Crystal & Symmetry & Case & Theory & Remark & Interaction energy of the pair (negative for attraction) [eV] \\
\hline
monoclinic yttrium antimonide (YSb$_{7}$) & Cm & pair arrangement: intermediate & vdW-DF3-opt1 & doubtful: it includes the strain energy of another functional's geometry & -0.361 \\
rhombohedral titanium lead oxide (Ti$_{8}$PbO$_{9}$) & R3m & dopants far apart & GFN1-xTB (tight binding) & doubtful: it includes the strain energy of another functional's geometry & 0.134 \\
triclinic mercury bismuth telluride (Hg$_{5}$BiTe$_{6}$) & P1 & dopants far apart & SCAN+rVV10 & doubtful: it includes the strain energy of another functional's geometry & -0.816 \\
triclinic Mg$_{19}$Sn$_{2}$In$_{3}$ intermetallic & P1 & dopants far apart & DFT (LDA) & doubtful: it includes the strain energy of another functional's geometry & -0.098 \\